[r2SCAN+rVV10] Be-substituted Pbca HfO2 (antipolar orthorhombic), Be/(all cations) = 3.12%, compensating O vacancy site fraction = 1.56%, 0% biaxial strain relative to the polar phase's (111) plane, lowest-energy orientation for this phase, one Hf31BeO63 SQS cell: effective coordination number of Be = 3.0, mean bond distance of Be to its bonded neighbours = 1.574 angstrom, effective coordination number of Hf = 6.7, mean bond distance of Hf to its bonded neighbours = 2.131 angstrom, effective coordination number of O = 3.3, mean bond distance of O to its bonded neighbours = 2.105 angstrom
[r2SCAN+rVV10] Mg-doped zinc-blende BeO (25% of cations replaced), zero stress, one Be36Mg12O48 special quasirandom structure (SQS): effective coordination number of Be = 3.9, mean bond distance of Be to its bonded neighbours = 1.669 angstrom, effective coordination number of Mg = 4.0, mean bond distance of Mg to its bonded neighbours = 1.904 angstrom, effective coordination number of O = 3.6, mean bond distance of O to its bonded neighbours = 1.695 angstrom